First-principles data

RuPbGeTaO<sub>6</sub> (space group F-43m, no. 216) was studied in PBE, where its magnetic moment per atom equals 0.1 Bohr magnetons per atom.

Within AM05, niobium titanium vanadium selenide (Nb<sub>2</sub>TiVSe<sub>8</sub>) (space group C2/m, no. 12) is found to have a magnetic moment per atom of 0.2 Bohr magnetons per atom.

FeCo<sub>2</sub>CSn (space group P4/mmm, no. 123) (+3.38% shear, axes [001] and [110]) was studied in PBEsol, where its magnetic moment per atom equals 0.4 Bohr magnetons per atom.

Within r2SCAN, intermetallic MnFeNi<sub>6</sub> (space group P4/mmm, no. 123) is found to have a magnetic moment per atom of 1.4 Bohr magnetons per atom.

CoTeVO<sub>6</sub> (space group P4<sub>2</sub>nm, no. 102) was studied in PBE+U, where its magnetic moment per atom equals 0.4 Bohr magnetons per atom.

CrTiCN (space group Cm) (+2.4% uniaxial strain along [010]) was studied in PBE, where its magnetic moment per atom equals 0.0 Bohr magnetons per atom.

A sheet of FeAu2SiS4 was studied in PBEsol, where its magnetic moment per atom equals 0.5 Bohr magnetons per atom.

A sheet of FeInO2Cl2 was studied in revPBE, where its magnetic moment per atom equals 0.8 Bohr magnetons per atom.